Computed values

SnSi4Ge5 (Cm), +2.4% uniaxial strain along [001], other dimensions held by PBEsol (remark: doubtful: the gap is so narrow that the bands may be inverted) => effective mass of electrons 0.13 m0
Sr2ZrPbO6 (P4mm, tetragonal), lattice parameters set to Sr2ZrTiO6 values by PBE => effective mass of electrons 0.28 m0